Simulation summary

Task: estimate the DFT-PBE result for ScAl2N3 (P3m1) (in the GaAl2N3 lattice).
Answer: hole mass (harmonic mean over directions) 1.742 m_e

Q: What does DFT-PBEsol give for InBPSb (R3m)?
A: The hole mass (harmonic mean over directions) is 0.154 m_e, the shear modulus (Hill average) is 46.49 GPa, the Young's modulus (Hill average) is 116.1 GPa, the elastic constant C11 is 142.0 GPa and the elastic constant C12 is 40.76 GPa.